compound & symmetry & method & result \\
\hline
Ga4PAsSb2 & P-4m2 & LDA & softest optical mode frequency at q = 0 (negative if unstable) 46.88 cm^-1 \\
Ta$_4$CuNi$_2$ & No. 65 & SevenNet-l3i5 (machine-learned potential) & transverse sound velocity v$_t$ of the polycrystalline aggregate 2.090 km s⁻¹; Debye temperature (elastic) 284.4 K \\